Computed values

r²SCAN with HSE06's shift predicts that a-Ga8Te71Se21 has a computed Tauc-plot optical bandgap of 0.784 eV and a RI at 1550 nm of 3.982.
r²SCAN with HSE06's shift predicts that a-Sb16Te44Se40 has a computed Tauc-plot optical bandgap of 0.873 eV and a RI at 1550 nm of 3.790.
r²SCAN with HSE06's shift predicts that a-Ge28Sb13Te53Se6 (remark: a learned potential made the glass; this method failed a lab check: Tauc gap, between like materials) has a computed Tauc-plot optical bandgap of 0.592 eV.
r²SCAN with HSE06's shift gives a-Sb49Te51 (remark: a learned potential made the glass; this method failed a lab check: Tauc gap, between like materials) a computed Tauc-plot optical bandgap of 0.590 eV.
r²SCAN with HSE06's shift predicts that a-Sb48Te35Se17 (remark: a learned potential made the glass; this method failed a lab check: Tauc gap, between like materials) has a computed Tauc-plot optical bandgap of 0.659 eV.
r²SCAN with HSE06's shift predicts that amorphous Si28Ge20Sb18Se34 (remark: a learned potential made the glass; this method failed a lab check: Tauc gap, between like materials) has a computed Tauc-plot optical bandgap of 0.889 eV.
r²SCAN with HSE06's shift gives a-In16Te84 a computed Tauc-plot optical bandgap of 0.785 eV.
r²SCAN with HSE06's shift predicts that amorphous Sb36Se64 has a computed Tauc-plot optical bandgap of 1.489 eV and a RI at 1550 nm of 3.067.